Simulation summary

Crystal & Symmetry & Method & Result \\
\hline
CdI2-type TiTe$_2$ & - & vdW-DF3-opt2 & exfoliation energy 27.7 meV Å⁻² \\
intermetallic HfBi & #129 & r2SCAN+rVV10 & exfoliation energy 30.3 meV Å⁻²; exfoliation energy excluding the vdW contribution 9.04 meV Å⁻² \\
Ta2PtSe7 & C2/m & r2SCAN+D4 & exfoliation energy 18.3 meV Å⁻²; exfoliation energy excluding the vdW contribution 4.89 meV Å⁻² \\
manganese niobium selenide (MnNbSe$_5$) & #11 & r2SCAN+rVV10 & exfoliation energy 24.94 meV Å⁻² \\
6R-TaS$_2$ & - & r2SCAN+rVV10 & exfoliation energy 24.5 meV Å⁻²; exfoliation energy excluding the vdW contribution 5.61 meV Å⁻² \\
niobium selenide (Nb$_2$Se) & #129 & optB86b-vdW & exfoliation energy 34.1 meV Å⁻² \\
palladium telluride (PdTe$_4$) & #53 & r2SCAN+rVV10 & exfoliation energy 28.0 meV Å⁻² \\
Ta3Te2 & I4/mmm & vdW-DF3-opt2 & exfoliation energy 29.62 meV Å⁻² \\
MnSb$_2$Se$_4$ & #166 & r2SCAN+rVV10 & exfoliation energy 19.15 meV Å⁻² \\
orthorhombic SiAs2 & Pbam & r2SCAN+rVV10 & exfoliation energy 19.6 meV Å⁻² \\
LaGeI & #164 & r2SCAN+rVV10 & exfoliation energy 13.79 meV Å⁻² \\
V2TeSe3 & Pm & r2SCAN+rVV10 & exfoliation energy 22.77 meV Å⁻² \\